Within PET-OMAD-S (machine-learned potential), the (0 1 0) face of Ti2TaAl3 (Cmmm, No. 65) (11.9-Å-thick slab) is found to have a surface energy of 1.73 J/m².